| formula | symmetry | system | theory | remark | result |
|---|---|---|---|---|---|
| Zr₂BiAs | P6₃/mmc, #194 | In_Bi, 1 in 8 | r²SCAN+SOC | doubtful: it includes the strain energy of another functional's geometry | energy of substitution 1.12 eV |
| YAlO₃ (yttrium orthoaluminate) | Pmc2₁, #26 | - | DFT (PBEsol) | - | θ_D from elastic constants 596.3 K |